| Formula | Symmetry | System | Theory | Volume [Å³/atom] |
|---|---|---|---|---|
| cubic RuSi | Fm-3m | - | GGA-PBEsol | 14.3 |
| L12 NbRu3 | - | at 5 GPa | GGA-PBEsol | 14.0 |